Calculated properties

Cr1 Cu1 S4 Ti1 (P2/m) | r2SCAN meta-GGA | D(E_F): 0.019 per eV per atom
Al16 Ir9 La2 (Immm) | r2SCAN meta-GGA | D(E_F): 0.30 per eV per atom
Ba1 S2 Y1 (R-3m) | r2SCAN+rVV10 | D(E_F): 0.36 per eV per atom
Ge1 Ru5 Sc2 Si2 (P4/mbm) | r2SCAN meta-GGA | D(E_F): 0.43 per eV per atom